Computed values

Measurements on unstrained AlN (hexagonal, P63mc) find a band gap of 6.28 eV (0 K). At the WC level, wurtzite aluminium nitride (P6_3mc, No. 186) ((0001) plane strained biaxially by +0.75%) shows a computed band gap of 3.8 eV.

At the HSE06@PBE level, monoclinic Mg1 O6 Zn5 (Cm, No. 8) shows a computed band gap of 2.8 eV.

At the vdW-DF2 level, CaF2-type cobalt disilicide ((001) plane strained biaxially by +1.6%) shows a computed band gap of 0.0 eV.

According to PBE0@PBE, In2GaAlO6 (Cm) has a computed band gap of 3.7 eV.

According to optB86b-vdW, trigonal Re1 S2 Se2 V1 (P3m1, No. 156) (1.5 GPa) has a computed band gap of 0.0 eV.

According to DFT-PBEsol, trigonal Ag2 As1 I1 Pb1 (P3m1, No. 156) ((0001) plane strained biaxially by -1.5%) has a computed band gap of 0.4 eV.

As measured, unstrained Si3N4 (amorphous) has a band gap of 5.0 eV (stoichiometric). According to PBE0@PBE, beta-trisilicon tetranitride ((11-20) biaxial strain, ε_∥ = +2.25%, ε_⊥ = 0) has a computed band gap of 6.1 eV.

At the DFT (LDA) level, MgCaCl4 (P2/m) shows a computed band gap of 4.6 eV.

According to PBEsol+D3, monoclinic Au1 Cu3 Sn4 (P2/m, No. 10) has a computed band gap of 0.0 eV.

At the revTPSS level, Li2VNbO6 (R-3) (on the lattice of Li2TaNbO6) (remark: doubtful: a control may not isolate what it is meant to, or may not be quite as described) shows a computed band gap of 1.2 eV.

At the AM05 level, trigonal S3 Se1 Zn4 (P3m1, No. 156) shows a computed band gap of 1.7 eV.

According to DFT-HSE06, monoclinic N4 O1 S1 Zr4 (Cm, No. 8) (cell parameters taken from Ti4N4SO) (remark: doubtful: a control may not isolate what it is meant to, or may not be quite as described) has a computed band gap of 3.1 eV.